Computed values

the second transition state in the aqueous cleavage of the Si-O bond of SiF3-OSi(CH3)3 (a cluster model of a silylated oxide or low-k film) by HF2⁻ (3 further explicit waters, etchant at 1 mol/L, associative path; at this point: Si-F forms and 4 H transfers) was studied in B3LYP-D4/C-PCM, where its Si–O distance to the leaving group equals 1.693 angstrom, its magnitude of the unstable-mode frequency equals 52 cm-1, its bond-forming Si–F distance equals 2.383 angstrom and its bond angle between the attacking and departing groups equals 82 degrees. Interstitial molybdenum (Mo_i) in Si (charge +1, spin 1/2, about C3v symmetry, nucleus: Si with 4 Si at 2.34 to 2.35 Å, 4.83 Å from the atom with the most spin) was studied in DD-PBE0 on HSE06 geometries (remark: sensitive to the k-mesh; rough, as it's sensitive to the k-mesh; the isotropic part lacks core polarization), where its ²⁹Si Fermi contact term equals -28.8 MHz and its ²⁹Si anisotropic hyperfine parameter b (with A∥ = a + 2b) equals -7.40 MHz. Within RPBE, a substitutional cobalt impurity at the nickel site (Co_Ni) in Ni2Si (space group Pnma, no. 62) (4c nickel site, first neighbor a silicon atom 2.32 Å away) (remark: not checked against measurements) is found to have a defect formation energy relative to the lowest-energy Co site at the Ni-rich limit where a native defect becomes spontaneous of 0.07 eV, a defect formation energy relative to the lowest-energy Co site at the Si-rich limit where a native defect becomes spontaneous of 0.07 eV and a formation energy relative to the most stable Co site, at the midpoint of the chemical potential range of 0.07 eV. Within DD-PBE0 on HSE06 geometries, a pair made of interstitial hydrogen and the arsenic vacancy (H_i–V_As) in AsGa (charge -1, spin 1/2, about C1 symmetry, nucleus: Ga with 4 As at 2.45 to 2.46 Å, 4.13 Å from the atom with the most spin) (remark: this charge is never the stable one; the isotropic part lacks core polarization) is found to have a ⁶⁹Ga isotropic hyperfine coupling of 144 MHz and a Ga-69 dipolar hyperfine constant A_dip (A∥ = A_iso + 2A_dip) of 6.50 MHz. monoclinic ZrO2 (P21/c) alloyed with Ti at 6.25% of the metal sites (coherent with the (111) plane of the polar phase at +2% biaxial strain, in its own most stable orientation, one SQS supercell (Zr30Ti2O64)) was studied in HSE06 on r²SCAN+rVV10 geometries (remark: not checked against measurements), where its relative energy (polar Pca2_1 film = 0) equals -7.5 meV per formula unit. A C atom (in C6H18HfN3O3; bonded to 3 H and N; one of 5 alike) of the adsorbed product of the step O-Hf(NMe2)3* + O3 → O-Hf(NMe2)2(NMeCH2-OOOH)* (earlier: Hf(NMe2)4 binds at O-H and loses NMe2 as HNMe2) on hydroxylated (-111) surface of monoclinic HfO2 with 2.3 terminal and 2.3 bridging OH groups per nm² (adsorbed at an areal density of 0.76/nm²) was studied in r²SCAN ΔSCF on r²SCAN+rVV10 geometries (remark: not checked against measurements; the product may have lower forms), where its shift of the carbon 1s binding energy from that of carbon bonded to 3 H and one N in tetrakis(dimethylamino)hafnium vapour equals -0.77 eV, its initial-state contribution to the C 1s core-level shift relative to C bonded to 3 H and N in gas-phase Hf(NMe2)4 equals 0.32 eV and its screening component of ΔE_B(C 1s) vs. C bound to 3 H and N in TDMAH vapor equals -1.09 eV. Within rev-vdW-DF2//PBE0-D3(BJ), the gas-phase reaction Al(CH3CH(CH2)CH3)2I → AlH(CH3CH(CH2)CH3)I + CH3C(CH2)CH3 (remark: the same calculation in ωB97M-V missed its lab check) is found to have a molar enthalpy of reaction at 298 K of 100.0 kJ/mol. Within transition-state theory on optB88-vdW//r²SCAN+rVV10, tricarbonyl(2,3-dimethylbutadiene)ruthenium adsorbed on methylated amorphous SiO2 as a model for SiOCH, with 2.8 Si–CH3 nm⁻² and 1.4 OH nm⁻² (lateral cell area: 1.45 nm²) (remark: not checked against measurements; one patch of a glass that a learned potential made; the slab may have a lower form) is found to have a log10 k_des (k_des in s⁻¹) for desorption of the intact molecule at 150 °C of 9.3, a log10 k_des (k_des in s⁻¹) for desorption of the intact molecule at 250 °C of 11.1, a log10 k_des (k_des in s⁻¹) for desorption of the intact molecule at 350 °C of 12.3 and a log10 k_des (k_des in s⁻¹) for desorption of the intact molecule at 450 °C of 13.1. Within LAK on r²SCAN geometries, an H atom (of a hydroxyl; nearest O at 0.977 and 2.22 Å; its O has In at 2.23 Å (which has 5 O), In at 2.31 Å (6 O), In at 2.34 Å (3 O)) at interstitial H (charge -1; as a hydroxyl; nearest metals In at 2.5 Å, In at 2.5 Å, In at 2.6 Å, Zn at 2.9 Å and Ga at 3.1 Å) in amorphous InGaZnO4 (remark: such values missed their lab check, which had only other elements; a learned potential made the glass; metals trap two of the electrons, and in HSE06 such forms are almost never as stable as charge +1; includes a lasting rearrangement of the glass) is found to have a ²H quadrupole coupling C_Q (eQV_zz/h) of 0.264 MHz and a quadrupolar asymmetry of 0.01. Within HSE06, a substitutional mercury impurity at the aluminum site (Hg_Al) in alpha-Al2O3 (space group R-3c, no. 167) (most stable geometry for each charge state) (remark: not checked against measurements) is found to have a ΔE_f (q = -1, E_F = E_VBM) at a hydrostatic volume change ΔV/V_0 = -1.5% of 348 meV, a ΔE_f (q = -1, E_F = E_VBM) at a hydrostatic volume change ΔV/V_0 = +1.5% of -340 meV, a strain-induced shift in formation energy under -2% in-plane biaxial strain on (001), q = -1, E_F = E_VBM of 842 meV, a strain-induced shift in formation energy under +2% in-plane biaxial strain on (001), q = -1, E_F = E_VBM of -1008 meV, a strain-induced shift in formation energy for the lowest-energy defect orientation, uniaxial stress along [100], -1% strain, q = -1, E_F = E_VBM of 142 meV and a strain-induced shift in formation energy for the lowest-energy defect orientation, uniaxial stress along [100], +1% strain, q = -1, E_F = E_VBM of -183 meV. Within PBEsol ΔSCF on r²SCAN+rVV10 geometries, a surface Ir atom (bonded to 9 Ir, and to N of the adsorbate; 1.0 Å below the adsorbate-free surface's top heavy atom; one of 2 alike) beside intact adsorbed Zr(NMe2)4 on (2×2) phase of fcc-site O on Ir(111) at 1/4 ML coverage (adsorbed at an areal density of 0.98/nm²) (remark: its lab check passed, but had no case like this) is found to have an Ir 4f7/2 binding energy (referenced to the Fermi level, calibrated to one measured line) of 60.47 eV and an Ir 4f7/2 chemical shift referenced to the substrate's own Ir 4f7/2 line of -0.33 eV. Within optB88-vdW//rev-vdW-DF2, the reaction Ru(tmm)(CO)* → Ru(CO)* + tmm* on Ru/Si-terminated CsCl-type RuSi(110) (tmm: trimethylenemethane) (remark: the same calculation in rev-vdW-DF2 missed its lab check; the barrier may be too low, as DFT didn't follow the whole path; DFT didn't follow the whole path) is found to have an E_TS − E_IS, with the adsorbed reactant as initial state of 1.80 eV.